First-principles data

Q: What does transition-state theory on HSE06-D3(BJ)//r²SCAN+rVV10 give for the reaction Si2H6(g) → Si2H5* + H* (dissociative adsorption) at the two atoms of one dimer (bare Ge and bare Ge) on clean Ge(001)-2×1, strained by +1.5% in its plane (2.64 nm² cell) (remark: r2SCAN+rVV10 missed its lab check on barriers)?
A: The decadic logarithm of the rate per available site in 1/s, from the gas phase over the barrier, at 1 Torr and 300 °C is 2.6, the decadic logarithm of the rate per available site in 1/s, from the gas phase over the barrier, at 1 Torr and 400 °C is 2.4, the decadic logarithm of the rate per available site in 1/s, from the gas phase over the barrier, at 1 Torr and 500 °C is 2.3, the log10 k (s⁻¹) for barrier crossing from the adsorbed state, 300 °C is 7.2, the log10 k (s⁻¹) for barrier crossing from the adsorbed state, 400 °C is 7.9 and the log10 k (s⁻¹) for barrier crossing from the adsorbed state, 500 °C is 8.5.

Task: estimate the transition-state theory on rev-vdW-DF2//r²SCAN+rVV10 result for the reaction O-AlMe(OiPr)* + O3 → O-Al(OiPr)(CH2-OOOH)* (oxidant's insertion; following O-H* + AlMe2(OiPr) → O-AlMe(OiPr)* + CH4; the grafted Al is bonded to one O and one OH of the surface) on hydroxylated α-cristobalite SiO2(101) with 4.9 single silanols per nm² (1.63 nm² simulation cell) (remark: not checked against measurements; one determinant describes ozone poorly).
Answer: decadic logarithm of the rate per available site in 1/s, from the gas phase over the barrier, at 1 Torr and 100 °C -3.1, decadic logarithm of the rate per available site in 1/s, from the gas phase over the barrier, at 1 Torr and 200 °C -2.1, decadic logarithm of the rate per available site in 1/s, from the gas phase over the barrier, at 1 Torr and 300 °C -1.4, decadic logarithm of the rate per available site in 1/s, from the gas phase over the barrier, at 1 Torr and 400 °C -0.8, log10 k (s⁻¹) for barrier crossing from the adsorbed state, 100 °C 3.1 and log10 k (s⁻¹) for barrier crossing from the adsorbed state, 200 °C 5.0

Task: estimate the transition-state theory on RPBE//r²SCAN+rVV10 result for the etch step (*Si)2(*SiCl)SiCl + MeOH(g) → (*Si)2(*SiCl)Si(OCH3) + HCl(g) (MeOH replacing Cl) on (2×1)-reconstructed Si(100) surface with each dimer atom capped by a single Cl (lateral cell size: 1.18 nm²) (remark: r2SCAN+rVV10 missed its lab check on barriers).
Answer: log base 10 of the number of barrier crossings per second per open site from the gas at 25 °C and 1 Torr -24.5, log base 10 of the number of barrier crossings per second per open site from the gas at 250 °C and 1 Torr -13.5 and log base 10 of the number of barrier crossings per second per open site from the gas at 600 °C and 1 Torr -7.6

Q: What does transition-state theory on HSE06-D3(BJ)//r²SCAN+rVV10 with a ωB97M-V cluster correction give for the reaction Ge2H6(g) → GeH3* + GeH3* (dissociative adsorption; GeH3 goes to the Ge atom and GeH3 to the Si atom) at the two atoms of one dimer (bare Ge and bare Si) on otherwise H-covered Ge(001) with a (2×1) reconstruction (2.56 nm² simulation cell) (remark: r2SCAN+rVV10 missed its lab check on barriers)?
A: The decadic logarithm of the rate per available site in 1/s, from the gas phase over the barrier, at 1 Torr and 300 °C is -1.6, the decadic logarithm of the rate per available site in 1/s, from the gas phase over the barrier, at 1 Torr and 400 °C is -1.2, the decadic logarithm of the rate per available site in 1/s, from the gas phase over the barrier, at 1 Torr and 500 °C is -0.8, the log10 k (s⁻¹) for barrier crossing from the adsorbed state, 300 °C is 3.8, the log10 k (s⁻¹) for barrier crossing from the adsorbed state, 400 °C is 5.0 and the log10 k (s⁻¹) for barrier crossing from the adsorbed state, 500 °C is 6.0.